DFT results

| Formula | Space group | Theory | Result |
|---|---|---|---|
| Cs2Ag2ZrSe2S2 | C2 | r²SCAN+rVV10 | hole mass 9° off [10−1] 0.54 m_e; hole mass 9° off [101] 0.77 m_e |
| BaLaCuCmO5 | Cmmm, No. 65 | r2SCAN meta-GGA | m*_h,∥c 6.5 m_e |
| Rb2CeSe3 | C2/m | r²SCAN+rVV10 | hole mass 20° off the a-axis 1.9 m_e; hole effective mass along the b axis 3.7 m_e; hole mass 20° off the ab-plane normal 6.9 m_e |
| AgC3O2N4H3 | P-1, No. 2 | r²SCAN+rVV10 | hole mass 19° off [011] 7.6 m_e; hole mass 6° off [101] 19 m_e |
| TcSc3Na4O8 | R-3m, No. 166 | r2SCAN meta-GGA | hole effective mass in the ab plane 4.5 m_e; m*_h,∥c 20 m_e |
| Tm2Na3SbTe6 | C2/m, No. 12 | r²SCAN+rVV10 | hole mass 5° off the a-axis 0.55 m_e; hole effective mass along the b axis 0.84 m_e; hole mass 5° off the ab-plane normal 3.1 m_e |
| Be2AgKF6 | C2/c, No. 15 | r2SCAN meta-GGA | m_h* (∥ a) 5.8 m_e; hole effective mass along the b axis 6.1 m_e |
| HoKS2 | R-3m, No. 166 | r²SCAN+rVV10 | hole effective mass in the ab plane 0.60 m_e; m*_h,∥c 3.7 m_e |
| YBa3As3 | P21/c, No. 14 | r²SCAN+rVV10 | m_h* (∥ a) 1.8 m_e; hole effective mass along the b axis 3.1 m_e; effective hole mass along the ab-plane normal 7.4 m_e |
| BaBiMgF7 | P21/c | r2SCAN meta-GGA | hole effective mass along the b axis 4.2 m_e; hole effective mass at 16° from the c axis 4.6 m_e; hole effective mass at 16° from the normal to the bc plane 13 m_e |
| TmPm3Li4Te8 | R-3m, No. 166 | r²SCAN+rVV10 | hole effective mass in the ab plane 1.4 m_e; m*_h,∥c 0.25 m_e |
| defect chalcopyrite Ga2CdSe4 | I-4, No. 82 | r²SCAN+rVV10 | hole effective mass in the ab plane 0.98 m_e; m*_h,∥c 0.88 m_e |
| SnBiNa2Cl8 | P2/m, No. 10 | r²SCAN+rVV10 | [101] hole mass 3.5 m_e; hole effective mass along the b axis 14 m_e; hole mass 2° off [10−1] 22 m_e |
| C7H7ClCoN2O4 | C2/c, No. 15 | r²SCAN+rVV10 | hole effective mass at 2° from the c axis 7.0 m_e |
| Bi2TiO5 | Cmcm | r2SCAN meta-GGA | m*_h,∥c 0.81 m_e; m_h* (∥ a) 0.96 m_e; hole effective mass along the b axis 1.8 m_e |
| PHSF2 | P21/c, No. 14 | r²SCAN+rVV10 | m*_h,∥c 4.1 m_e; hole effective mass along the b axis 10 m_e |